{"formula": "monoclinic La1 N3 Ta1", "sg": "Cm", "xc": "HSE06 hybrid DFT", "calculated bandgap [eV]": 1.28}
{"formula": "triclinic Bi7 La1 O48 V8 Zn16", "sg": "P1", "xc": "HSE06 hybrid DFT", "calculated bandgap [eV]": 4.08}